Computed values

AgPbBi2Te4 [P2/m, monoclinic], at 2 gigapascals by rMS-RPBEl -> electronic density of states near the Fermi level (within about 0.2 eV) 0.435 states/eV per atom
Pt2CuAl4 [C2/m] by PET-OMat-S (machine-learned potential) (remark: without LO-TO splitting) -> maximum zone-center phonon frequency (no LO-TO splitting) 341 cm-1